Calculated properties

At the PBEsol0 level, a (11-20)-oriented SiGe surface (P3m1, #156) (H-terminated 4.0 Å slab) shows an ionization energy of 5.82 eV.

According to r²SCAN, F substituting for O in MgO (Fm-3m) (6.25% F) has a lattice constant a of 4.242 Å, a mean distance from the doped site to its 6 nearest neighbours of 2.211 Å and a change in volume per atom of 3.441 %.

According to GGA-PBEsol, Ti3Se4Te2 (P-3m1) has a density of states within about 0.4 eV of the Fermi level of 0.427 states/eV per atom.

At the GGA-PBE level, a (110)-oriented tetragonal AGS surface (6.1 Å thick film) shows an ionization energy of 6.00 eV.